{"compound": "CrPt", "space_group": "Pmma", "system": "(001)-plane biaxial strain: -3%, cell clamped out of plane", "method": "BEEF-vdW", "net magnetic moment μ [μB per atom]": 0.00}